DFT results

compound  space group  method  electric field gradient V_zz at Cu [×10²¹ V/m²]  quadrupole asymmetry parameter for copper  Cu NQCC (absolute value) [MHz]  highest zero-field quadrupole resonance frequency of the Cu nuclei [MHz]
C10H12CuN4O4  P21/c  r2SCAN+rVV10  4.42  0.95  23.5  13.4